BaNaAgSnSe4 [C2, No. 5], at 2 GPa
functional: PET-OMat-S (machine-learned potential)
atomic volume: 28.3 Å³ per atom